{"formula": "3.0×10²¹ cm⁻³ Sb-doped SiC (polytype 4H, P63mc, C-site dopant fraction 6.25%)", "case": "periodic supercell, dopant charge state q = 0, h site next to 4 Si, undoped r2SCAN cell parameters, site point group 3m, SOC not included", "xc": "DFT (r2SCAN)", "remark": "not checked against measurements; another form is close in energy, and other methods may prefer it; the valence band edge is ill-defined", "calculated mean energy of the second-lowest minority-spin Sb p level in the gap (above the valence band edge) [eV]": 1.33, "calculated bottom of the second-lowest minority-spin Sb p level in the gap (above the valence band edge) [eV]": 1.03, "calculated top of the second-lowest minority-spin Sb p level in the gap (above the valence band edge) [eV]": 1.85, "filling of the second-lowest minority-spin Sb p level in the gap [%]": 95, "share on Sb of the second-lowest minority-spin Sb p level in the gap [%]": 43}